PBE predicts that MgPbHfTiO₆ (space group No. 160) (remark: doubtful: the cell and its end members may not have kept one structure) has a ΔE_mix vs. R3m Pb₂HfTiO₆ and R3m Mg₂HfTiO₆ of 14.37 meV per atom.